DFT results

formula & space group & system & method & lattice constant a [Å] & lattice constant b [Å] & lattice constant c [Å] & mean distance from the doped site to its 14 nearest neighbours [Å] & change in volume per atom [%] \\
\hline
YAuGe & Cmc21, #36 & zirconium substituting for yttrium (ZrY), 1 in 8 & r2SCAN & 4.420 & 7.644 & 7.323 & 3.193 & -1.469 \\